First-principles data

| Crystal | Space group | Case | Functional | Remark | Effective mass of electrons [m_e] |
|---|---|---|---|---|---|
| Cd2SiGeP3As | P1 | - | DFT (r2SCAN) | doubtful | 0.23 |
| BiSbSe$_3$ | Pmn2$_1$ | nanosheet, 3-layer slab | HSEsol | - | 0.24 |
| LiAg2VS3Se | Cm | - | DFT (PBEsol) | doubtful | 2.42 |
| WMoO6 | Pm | - | r2SCAN+rVV10 | doubtful | 0.82 |
| PbCl$_3$ | Fm-3m | - | hybrid DFT (HSE06) | - | 0.24 |
| PbO | P6$_3$mc | nanosheet, 4-layer slab | vdW-DF-cx | - | 0.60 |
| orthorhombic CuGeO$_3$ | Pmma | nanosheet, 1 ML | rVV10 | not the ground state; doubtful: the gap is so narrow that the bands may be inverted | 3.16 |
| InAl$_3$Cu$_2$Au$_2$Te$_8$ | C2 | - | DFT (r2SCAN) | - | 0.09 |
| Bi$_5$SbS$_2$Te$_7$ | Cm | nanosheet, 2-layer slab | r2SCAN+D3(BJ) | - | 0.18 |
| SrCaMo2O8 | I-4 | - | DFT (r2SCAN) | - | 2.75 |
| GaInCdGeN$_4$ | I-4 | - | DFT (LDA) | - | 0.09 |
| As$_2$Se$_3$ | P-3m1 | nanosheet, 3-layer slab | rVV10 | - | 0.09 |
| Cd2SnSe3S | P1 | - | hybrid DFT (HSE06) | - | 0.17 |
| KTiO6I | P312 | - | DFT (r2SCAN) | - | 0.87 |
| Sn6B3O9BrCl2 | R3 | - | MGGAC | - | 0.90 |
| In$_2$S$_3$ | Cm | - | TPSS | - | 0.43 |
| Zn$_4$MgS$_4$Se | Imm2 | - | r2SCAN+SOC | - | 0.19 |
| Ag$_2$BeSiTe$_4$ | I-4 | - | DFT (r2SCAN) | - | 0.30 |
| Sb$_6$STe$_8$ | Cm | - | MS0 | - | 0.17 |
| Ti$_2$HfSiC$_4$ | P3m1 | - | DFT (r2SCAN) | - | 0.67 |
| LiMg2InSe4 | Ama2 | - | DFT (r2SCAN) | - | 0.20 |
| Sr$_2$KCsSTe$_2$ | Cm | - | DFT (r2SCAN) | - | 0.30 |
| Yb$_4$H$_4$Br$_3$Cl | I4mm | - | DFT (PBEsol) | - | 0.60 |
| Zn$_2$PCl | I-42d | - | mBEEF | - | 0.24 |